Y2NiZn in P21/m, +1.6% uniaxial strain along [001] / DFT-r2SCAN / maximum first-shell bond length around yttrium: 3.140 Å / mean strain normal to the load axis: -0.589 %